According to r²SCAN+rVV10//rev-vdW-DF2, on Ni(111), the step SiH2OC(CH3)(CHC(CH3)(O))(a) → acac(a) + SiH2(a) (acac: acetylacetonate) (remark: not checked against measurements) has a reaction energy (each species adsorbed separately) of 0.15 eV.
At the ωB97M-V//r²SCAN+rVV10 level, the reaction Mg(C5H5)2(g) + H* → MgC5H5* + C5H6(g) (exchange with a surface group; the molecule's C atom bonds to the surface group's H atom, and the rest of the molecule stays on the surface) at a surface N adatom on Al0.25Ga0.75N(0001)-2×2, N adatom structure, H-covered (1.04 nm² surface cell) (remark: not checked against measurements; one random arrangement of the alloy) shows a reaction energy (from the separated reactants to the separated products) of 0.59 eV, a reaction energy (from the separated reactants to the adsorbed products, before desorption) of -0.18 eV and a desorption energy of the gaseous product of 0.77 eV.
According to optB88-vdW//rev-vdW-DF2, the reaction CCCC* → 2 C2* on Ni/Si-terminated NiSi(111) (remark: not checked against measurements) has a reaction energy (each species adsorbed separately) of -0.18 eV.
At the rev-vdW-DF2//r²SCAN+rVV10 level, the reaction O-H* + Ru(EtCp)(dmpd) → O-Ru(EtCp)* + Hdmpd (Ru(EtCp)(dmpd) = (2,4-dimethylpentadienyl)(ethylcyclopentadienyl)ruthenium) on methylated a-SiO2 slab modeling SiOCH, bearing 2.8 Si-CH3 groups and 1.4 OH groups per nm² (1.45 nm² supercell) (remark: not checked against measurements; one patch of a glass that a learned potential made; the slab may have a lower form) shows a reaction energy (from the separated reactants to the adsorbed products) of -0.53 eV, a reaction energy (from the separated reactants to the separated products) of 1.18 eV and a desorption energy of the gaseous product of 1.71 eV.
At the RPBE//rev-vdW-DF2 level, CH2CH(ads) → CH2(ads) + CH(ads) on Mo5Si3(110) with Si termination (remark: not checked against measurements) shows a reaction energy (each species adsorbed separately) of -0.12 eV.
According to RPBE//rev-vdW-DF2, CHNH2(ads) → NH2(ads) + CH(ads) on RuAl(100) with Al termination (remark: not checked against measurements) has a reaction energy (each species adsorbed separately) of -0.89 eV.
According to optB88-vdW//rev-vdW-DF2, the reaction CH2CCH2* → CH2CCH* + H* on Ir(111) (remark: not checked against measurements) has a reaction energy (each species adsorbed separately) of -0.10 eV.
At the rev-vdW-DF2//r²SCAN+rVV10 level, the etch step (*Si)2SiBr2 + F(g) → (*Si)SiBr2F + *Si• (F• breaking the Si-Si back bond; once the site has reacted with 1 Br2) on Si(100)-(2×1) passivated with one Br per dimer atom (two per dimer) (1.18 nm² surface cell) (remark: not checked against measurements; includes the strain of a crowded layer; its electronic state is in doubt; one ligand starts as a bridge to another atom; other bonds change too) shows a reaction energy (from the separated reactants to the product) of -3.94 eV.
According to r²SCAN+rVV10//rev-vdW-DF2, CH3Cl* → CH3* + Cl* on the Si-terminated NbSi2(10-12) surface (remark: not checked against measurements) has a reaction energy (each species adsorbed separately) of -2.19 eV.
At the r²SCAN+rVV10 level, the reaction Hf-O + NH3 → Hf-NH2 + H-O of one molecule with one Hf-O bond in glassy HfSiO4 (for one 1.93 Å Hf–O bond chosen for its low-energy transition state, attacked Hf coordinated by 6 O, leaving O by 2 Hf, Hf–O–Hf angle 144°) (remark: this method missed its lab check on reaction energies; a learned potential made the glass; other bonds change too; the search is unsure in glasses with a metal; the attacked bond doesn't fully break) shows a reaction energy (from the free gas and the empty glass, negative if favourable) of -0.94 eV.
According to RPBE//r²SCAN+rVV10, the reaction Cl* + H* → HCl(g) (recombinative desorption) at neighbouring atoms of two dimers in one row (Si-Cl and C-H) on otherwise clean silicon (001)-(2×1) surface (2.36 nm² surface cell) (remark: not checked against measurements; a state with two lone dangling bonds may have a lower, spin-polarized form; other bonds change too; the surface rearranged as it relaxed) has a reaction energy (to the separated products) of 2.21 eV, a reaction energy (to the adsorbed products, before desorption) of 2.30 eV and a desorption energy of the gaseous product of -0.09 eV.
According to optB88-vdW//rev-vdW-DF2, the conversion of surface-bound N(CH3)2 and N2H4 into surface-bound HN(CH3)2 and NH2NH on Mo(111) (remark: not checked against measurements) has a reaction energy (each species adsorbed separately) of -0.57 eV.
At the RPBE//rev-vdW-DF2 level, CHC(O)CHCC(C)CC* dissociation to CCC(C)CCHC(C)O* + H* at the (10-11) surface of ruthenium (remark: not checked against measurements) shows a reaction energy (each species adsorbed separately) of -0.47 eV.
At the r²SCAN+rVV10 level, the reaction Si-O + H2 → Si-H + H-O of one molecule with one Si-O bond in organosilicate glass (SiCOH) with one methyl group to three Si (modelled as Si30C10O55H30) (at one 1.61 Å bond picked as typical, with the attacked Si bonded to 4 O, and the leaving O to 2 Si at an angle of 132° to the bond) (remark: this method missed its lab check on reaction energies; the glass is a bond-switching model) shows a reaction energy (from the free gas and the empty glass, negative if favourable) of 1.57 eV.
According to rev-vdW-DF2, Al(C2H5)(CH3)(ads) → Al(C2H5)(ads) + CH3(ads) on Al3Ta(110) with Al termination (remark: this method puts whole depositions too far uphill) has a reaction energy (each species adsorbed separately) of 0.28 eV.
According to rev-vdW-DF2, CH3NCH2O* dissociation to CH3NCH2* + O* at the (111) surface of copper (remark: not checked against measurements) has a reaction energy (each species adsorbed separately) of 0.24 eV.
At the r²SCAN+rVV10 level, the reaction O-H* + MoCl5 → O-MoCl4* + HCl at a full inhibitor layer of benzenethiol (bound by PhSH + OH* → C6H5S* + H2O; 2.7 per nm²) on amorphous Al2O3 with 7.2 OH per nm² (1.11 nm² cell) (remark: not checked against measurements; one patch of a glass that a learned potential made; the separated products may be too high; the slab has a lower form) shows a reaction energy (from the separated reactants to the separated products) of -1.07 eV.
According to ωB97M-V//r²SCAN+rVV10, the reaction NH3(g) → NH2* + H* (dissociative adsorption; NH2 goes to the Ga atom and H to the N atom) at two bonded surface atoms (bare Ga and bare N) on clean Al0.5Ga0.5N(10-10) surface (1.27 nm² surface cell) (remark: not checked against measurements; one random arrangement of the alloy) has a reaction energy (from the separated reactants to the product) of -2.12 eV.
At the rev-vdW-DF2//r²SCAN+rVV10 level, the reaction O-H* + HfCp(NMe2)3 → O-Hf(NMe2)3* + CpH (HfCp(NMe2)3 = (cyclopentadienyl)tris(dimethylamido)hafnium) on amorphous Si2N2O (1.7 NH2/nm², 3.4 OH/nm², 3.4 NH/nm²) (1.18 nm² supercell) (remark: not checked against measurements; its edge-sharing tetrahedra may be unusually reactive; one patch of a glass that a learned potential made; the gaseous product is hardly bound there; the slab has a lower form) shows a reaction energy (from the separated reactants to the adsorbed products) of -0.36 eV.
At the r²SCAN+rVV10 level, the reaction GaCl3(g) → GaCl2* + Cl* (dissociative adsorption) at two bonded surface atoms (bare Ge and bare Ge) on otherwise H-passivated Ge(110) surface (1.36 nm² surface cell) (remark: not checked against measurements) shows a reaction energy (from the separated reactants to the product) of -2.06 eV.
At the r²SCAN+rVV10 level, the reaction H* + H* → H2(g) (recombinative desorption) at neighbouring atoms of two dimers in one row (Ge-H and Ge-H) on H-covered Ge(001) 2×1 with one As atom bonded to the first atom as its dimer partner (no H on As, 2.56 nm² surface cell) (remark: not checked against measurements) shows a reaction energy (to the separated products) of 1.55 eV, a reaction energy (to the adsorbed products, before desorption) of 1.48 eV and a desorption energy of the gaseous product of 0.07 eV.
At the HSE06-D3(BJ)//r²SCAN+rVV10 level, the reaction AcOH → OAc* + H* (by O-H scission; AcOH = acetic acid) on model native oxide of Mo: a-MoO3, 4.1 OH nm⁻² (1.46 nm² supercell) (remark: not checked against measurements; one patch of a glass that a learned potential made) shows a reaction energy (from the separated reactants to the adsorbed products) of -0.42 eV.
According to optB88-vdW//rev-vdW-DF2, C2H6(a) → 2 CH3(a) over the N/Ti-terminated TiN(100) facet (remark: not checked against measurements) has a reaction energy (each species adsorbed separately) of 0.69 eV.
According to rev-vdW-DF2 on r²SCAN+rVV10 geometries, the reaction La-O + HF → La-F + H-O of one molecule with one La-O bond in amorphous LaAlO3 (at one 2.22 Å bond picked for a low product, with the attacked La bonded to 6 O, and the leaving O to 3 La at angles of 118° and 127° to the bond) (remark: the same calculation in r2SCAN+rVV10 missed its lab check on reaction energies; a learned potential made the glass; other bonds change too; the search is unsure in glasses with a metal; the molecule falls apart with no barrier; the attacked bond doesn't fully break) has a reaction energy (from the free gas and the empty glass, negative if favourable) of -2.29 eV.
At the RPBE//rev-vdW-DF2 level, the reaction HCl* → Cl* + H* on Si-terminated tetragonal MoSi2(112) precovered with 14.5 O per nm² (1.24 nm² cell) (remark: not checked against measurements; the surface itself rearranges; the layer rearranges into a higher form than its reference, and a lower one may exist; the layer has a lower arrangement that the search missed; may include a further rebuilding of the surface) shows a reaction energy (each species adsorbed separately) of -1.17 eV.
According to r²SCAN+rVV10, the reaction O-H* + Hf(NMe2)4 → O-Hf(NMe2)3* + HNMe2 (first ligand exchange) on hydroxylated monoclinic ZrO2(001), with 7.5 bridging OH per nm² (1.07 nm² cell) (remark: not checked against measurements) has a reaction energy (from the separated reactants to the separated products) of -2.31 eV, a reaction energy (from the separated reactants to the separated products, at the best site found) of -2.83 eV, a reaction energy (from the separated reactants to the adsorbed products, before desorption) of -2.90 eV and a desorption energy of the gaseous product of 0.59 eV.
According to r²SCAN+rVV10//rev-vdW-DF2, hydrogen transfer from adsorbed Ta(CH3O)3(NH2) to the N-terminated ε-TaN(10-11) surface to form adsorbed Ta(CH3O)3(NH) (remark: this method puts whole depositions too far uphill) has a reaction energy (each species adsorbed separately) of -0.90 eV.
At the r²SCAN+rVV10//rev-vdW-DF2 level, the dissociation of adsorbed CoF into adsorbed Co and F on Co(0001) (remark: this method puts whole depositions too far uphill) shows a reaction energy (each species adsorbed separately) of 0.16 eV.
According to rev-vdW-DF2//r²SCAN+rVV10, the reaction O-H* + Ru(dmbd)(CO)3 → O-Ru(CO)3(dmbd·H)* (Ru(dmbd)(CO)3 = tricarbonyl(2,3-dimethylbutadiene)ruthenium) on β-Si3N4(0001) with 6.0 OH and 6.0 NH per nm² (1.50 nm² cell) (remark: not checked against measurements; the slab has a lower form) has a reaction energy (from the separated reactants to the adsorbed products) of -0.29 eV.
At the r²SCAN+rVV10//rev-vdW-DF2 level, the reaction CCHCHCHCHC* → CHCHCHC* + CHC* on Si-terminated C54-TiSi2(111) (remark: not checked against measurements; the surface itself rearranges) shows a reaction energy (each species adsorbed separately) of 0.35 eV.
At the r²SCAN+rVV10//rev-vdW-DF2 level, the reaction TiF2* → TiF* + F* on Al-terminated Al3Ti(110) (remark: this method puts whole depositions too far uphill) shows a reaction energy (each species adsorbed separately) of 0.54 eV.
At the optB88-vdW//r²SCAN+rVV10 level, the reaction Mo(C6H6)2 → C12H11Mo* + H* (by C-H scission) on clean tungsten (110) surface (1.13 nm² supercell) (remark: not checked against measurements; a structure isn't fully relaxed) shows a reaction energy (from the separated reactants to the adsorbed products, with the surface annealed) of -3.90 eV.